DFT results

Q: What does DFT-r2SCAN give for NiAl (CsCl prototype), Σ3 (112)[11̄0] symmetric tilt grain boundary, Ta on Al site (solute swapped for an Al atom 1.3 Å from the plane of the boundary, one per 0.80 nm² of boundary area) (remark: not checked against measurements)?
A: The solute binding energy relative to a substitutional site in bulk NiAl, negative if bound is -0.04 eV.

Q: What does r²SCAN-D4//PBE0-D3(BJ) give for the gas-phase reaction CoCp2 → CoCp + Cp (remark: not checked against measurements; a ground state's spin is unsure)?
A: The reaction enthalpy for bond cleavage at 298 K is 388.4 kJ mol⁻¹.

Task: estimate the DD-RSH-CAM result for H_{O} in alpha-Ga₂O₃.
Answer: shortest H–Ga bond length, q = +1 1.89 Å and off-center distance of the H dopant, charge state +1 0.25 Å

Q: What does harmonic transition-state theory on RPBE//rev-vdW-DF2 give for CH₂CHC(O)CHCCHC(ads) → CHCHC(O)CHCCHC(ads) + H(ads) on the Ru(0001) surface?
A: The base-10 logarithm of the forward reaction rate constant in s⁻¹ at 200 °C is 9.4, the base-10 logarithm of the forward reaction rate constant in s⁻¹ at 300 °C is 10.1, the base-10 logarithm of the forward reaction rate constant in s⁻¹ at 400 °C is 10.5 and the log10 of the reverse rate constant in s⁻¹ at 300 °C, per site at unit coverages is 7.5.

Q: What does PBE0-D3(BJ) on r²SCAN+rVV10 geometries give for one CO2 molecule in SiO₂ (amorphous) (min.-energy site, 1 cell, d(center–nearest atom) = 2.8 Å in pristine glass, min. contact d(C···O) = 2.84 Å) (remark: not checked against measurements; a learned potential made the glass)?
A: The solution energy (relative to the free gas, negative if bound) is -0.39 eV.

Q: What does LAK on r²SCAN geometries give for an O atom (bonded to 1 In and 3 Ga; to 3 Ga without the defect; 2.66 Å from the defect) at interstitial H (charge -1; as H on metal; nearest metals Ga at 1.5 Å, Zn at 2.7 Å, Ga at 2.8 Å, Ga at 3.0 Å and In at 3.0 Å) in underdense amorphous InGaZnO₄ of density 5.24 g/cm³ (remark: such values missed their lab check; a learned potential made the glass; usually not the lowest form at this charge)?
A: The ¹⁷O NMR quadrupolar coupling parameter C_Q is 2.61 MHz.

Task: estimate the r²SCAN with spin–orbit coupling + Boltzmann transport with a constant mean free path result for Ga-I (r2SCAN cell and atomic positions, with b > c > a) (remark: the same calculation in r2SCAN missed its lab check; so anisotropic that a polycrystal's value can lie far from the mean).
Answer: apparent carrier concentration from the magnitude of the mean Hall coefficient at 295 K 17.8 ×10²² cm⁻³ and Hall-effect mobility at 295 K per nm of carrier mean free path 0.180 cm²/(V s)

Task: estimate the harmonic transition-state theory on r²SCAN+rVV10//rev-vdW-DF2 result for the reaction CH3CH2CH3* → CH3CHCH3* + H* on Si-terminated NiSi2(111) (remark: the same calculation in rev-vdW-DF2 missed its lab check on barriers).
Answer: base-10 logarithm of the forward reaction rate constant in s⁻¹ at 200 °C -1.8, base-10 logarithm of the forward reaction rate constant in s⁻¹ at 300 °C 0.6, base-10 logarithm of the forward reaction rate constant in s⁻¹ at 400 °C 2.3, log10 of the reverse rate constant in s⁻¹ at 300 °C, per site at unit coverages -3.9 and log10 of the reactive sticking probability at 300 °C -12.3